First-principles data

Q: What does hybrid DFT (HSE06) give for the (11-20) facet of GaPbIO6 (space group P312, #149) (5.2 Å film)?
A: The ionization potential is 7.50 eV.

Q: What does HISS give for a 2D slab of ScAgP2Se6?
A: The ionization potential is 6.72 eV.